{"formula": "SiH2N(C(CH3)(NCH(CH3)2))(CH(CH3)2) adsorbed on Ni/Si-terminated NiSi(010) (axes b < a < c)", "xc": "rev-vdW-DF2", "r(N–Si) within the adsorbate [Å]": 1.75, "longest intra-adsorbate Si-H bond length [Å]": 1.63}